[PET-OMat-S (machine-learned potential)] InAl₃Sb₄ (space group P3m1), (112̄0) in-plane biaxial strain of +3% (remark: without LO-TO splitting): highest phonon wavenumber at q = 0 (without LO–TO splitting) = 290 cm⁻¹
[PET-OMat-S (machine-learned potential)] CuAgIn (space group Cc) (remark: doubtful: the cell and its end members may not have kept one structure): ΔH_mix relative to Ag₂In (C2/c) and Cu₂In (C2/c) = 11.48 meV/atom
[optB86b-vdW] Co2PdPt5 (space group I4/mmm): density of states within about 0.4 eV of the Fermi energy = 1.402 states/eV per atom, degree of spin polarisation around E_F = -46.47 %, largest atomic spin magnetic moment = 1.923 μ_B
[HSE06] Ca₂CdWO₆ (space group R3): computed band-gap energy = 4.64 eV
[SevenNet-0 (machine-learned potential)] In3GaAs2NSb (space group Cm): formation energy from the elements = 0.03 eV/atom
[r2SCAN] AgAuCdSiS₄ (space group I4̄): CBM effective mass = 0.18 m₀
[HISS] HfRuNiSi₂ (space group I4̄m2): computed band-gap energy = 0.00 eV
[r2SCAN] Sc₂Co₂MnCuGe₄ (space group C222): cell volume per atom = 15.5 Å^3/atom
[PBEsol] FePd₂Cu (space group P4/mmm), uniaxially strained by +0.75% along [001]: density of states within about 0.2 eV of the Fermi energy = 0.670 states/eV per atom, average electron speed at the Fermi level = 4.514 10⁵ m/s, degree of spin polarisation around E_F = -49.19 %, largest atomic spin magnetic moment = 3.002 μ_B, strain energy per atom = 0.147 meV/atom, uniaxial stress σ (positive in tension) = 0.688 GPa
[r2SCAN] ZnInGaTe₄ (space group I4̄): formation energy from the elements = -0.48 eV/atom
[MACE-MPA-0 (machine-learned potential)] Ti2CP (space group P63/mmc): formation energy from the elements = -1.04 eV/atom
[LDA] BiGaO2S (space group P4mm): formation energy from the elements = -1.50 eV/atom
[HSEsol] sodium azide (space group R3̄m): computed band-gap energy = 5.38 eV
[HSE06] Ca₃STe₂ (space group P3̄m1): computed lowest direct band-gap energy E_dir = 3.227 eV
[HSE06] Sc₃Zn₂Ga (space group P3̄m1), +1.6% biaxial strain parallel to (0001), zero out-of-plane strain (remark: without LO-TO splitting): highest phonon wavenumber at q = 0 (without LO–TO splitting) = 230 cm⁻¹
[LDA] V6AlSn (space group Amm2): computed band-gap energy = 0.00 eV
[optB88-vdW] Zn₂SSe (space group R3m), +2% biaxial strain parallel to (0001), zero out-of-plane strain: strain energy per atom = 7.712 meV/atom, direction-averaged in-plane stress σ_ip (positive for tension) = 2.836 GPa
[rVV10] Ca₃Fe₂O₅ (space group Immm): density of states within about 0.2 eV of the Fermi energy = 0.460 states/eV per atom, degree of spin polarisation around E_F = -63.38 %, largest atomic spin magnetic moment = 2.569 μ_B
[PET-OMat-S (machine-learned potential)] CaCdLaAg (space group P4mm): polycrystalline shear modulus in the Voigt-Reuss-Hill approximation = 17.64 GPa, E_VRH = 45.60 GPa, elastic constant C11 = 50.70 GPa, elastic constant C12 = 28.69 GPa, elastic constant C13 = 28.63 GPa, elastic constant C33 = 56.22 GPa
[HSE06] Ti6HfNb2In3 (space group Cmmm): computed band-gap energy = 0.00 eV
[PBEsol] RuPd₂NiGe₂ (space group P4̄m2), uniaxially strained by +1.5% along [001]: computed band-gap energy = 0.00 eV
[r2SCAN] Au₃Ag (space group Pmm2): density of states within about 0.4 eV of the Fermi energy = 0.256 states/eV per atom
[r2SCAN] In₂TiAlSb₂P₂ (space group P1): density of states within about 0.2 eV of the Fermi energy = 0.140 states/eV per atom, degree of spin polarisation around E_F = 99.88 %, largest atomic spin magnetic moment = 0.831 μ_B
[PBEsol] Sc₃PtZn₃Si₂ (space group P6̄2m): formation energy from the elements = -0.79 eV/atom